DFT results

| Crystal | Case | Theory | Remark | Initial-state Ga 1s core-level shift (CLS) from the mean Ga binding energy in the defect-free film [eV] | Defect-induced initial-state shift in the Ga 1s binding energy of the same atom [eV] |
|---|---|---|---|---|---|
| low-density a-InGaZnO₄ (ρ = 4.75 g/cm³) | Ga atom (bonded to 4 O; 3.66 Å from the defect) at interstitial H (charge -1; as H on metal; nearest metals In at 1.8 Å, Ga at 3.0 Å, Ga at 3.0 Å, In at 3.0 Å and Zn at 3.1 Å) | r²SCAN | not checked against measurements; a learned potential made the glass; usually not the lowest form at this charge; without the cell's charged background, about 0.2 eV higher per unit of positive charge; with the core hole its sign may differ | -0.05 | -0.20 |